DFT-r2SCAN predicts that Ca4Ga2Mn2O11 (space group P4/mmm) (remark: not the ground state; doubtful: it includes the strain energy of another functional's geometry) has a ΔHf of -2.49 eV/atom.

rev-vdW-DF2 predicts that WReS4 (space group P-3m1) has a ΔHf of -0.70 eV/atom.